* Al₆CrLi in P4/mmm: r2SCAN meta-GGA plasma frequency ωp 3.81 eV, rms band velocity at the Fermi level 6.31 ×10⁵ m/s, product of electrical resistivity ρ and carrier mean free path λ 22.8 ×10⁻¹⁶ Ω m², ωp,min 3.68 eV, ħω_p (max) 3.88 eV, ρ0λ along the best axis 21.9 ×10⁻¹⁶ Ω m²
* TiRhPdIn in I-4m2: r2SCAN meta-GGA perceptual lightness L* 77, a* 3, yellowness (b*) -2, chroma (C*ab) 4
* P₄V in C2/c: r2SCAN meta-GGA plasma frequency ωp 2.14 eV, rms band velocity at the Fermi level 3.44 ×10⁵ m/s, product of electrical resistivity ρ and carrier mean free path λ 40.7 ×10⁻¹⁶ Ω m², ωp,min 1.71 eV, ħω_p (max) 2.77 eV, ρ0λ along the best axis 29.7 ×10⁻¹⁶ Ω m²
* Pd₉Sn₂Ta in P4/mmm: r2SCAN meta-GGA worst-axis ρ0λ 71.5 ×10⁻¹⁶ Ω m²
* C₂H₁₂F₆N₂O₆P₂U₂ in P-1: r²SCAN+rVV10 average QTAIM charge of N -1.13 e, average QTAIM charge of H 0.19 e, average QTAIM charge of U 2.85 e, average QTAIM charge of C 0.30 e, average QTAIM charge of P 3.67 e, average QTAIM charge of O -1.51 e
* Ag₂AsInTe₄ in I-4: r²SCAN+rVV10 ΔE_hull 110 meV/atom, E_coh 2.83 eV atom⁻¹, ρ 5.70 g/cm3, formation energy with SOC -0.065 eV atom⁻¹
* CaGa₂IrNi in I-4m2: r2SCAN meta-GGA plasma frequency ωp 4.53 eV, rms band velocity at the Fermi level 5.70 ×10⁵ m/s, product of electrical resistivity ρ and carrier mean free path λ 13.9 ×10⁻¹⁶ Ω m², ωp,min 4.29 eV, ħω_p (max) 4.98 eV, ρ0λ along the best axis 12.2 ×10⁻¹⁶ Ω m²
* As₂HLiSr₃ in Pnma: r2SCAN meta-GGA nearest-neighbour Li–H distance 2.09 Å, nearest-neighbour Sr–H distance 2.49 Å, nearest-neighbour Li–As distance 2.63 Å